Calculated properties

Crystal, Symmetry, System, Method, Least direct gap by G0W0 from HSE06 [eV], Excess of the least direct gap over the band gap by G0W0 from HSE06 [eV]
RuPt2Sb2As2Te2, "Pbca, orthorhombic", start: HSE06, G₀W₀@HSE06, 0.60, 0.28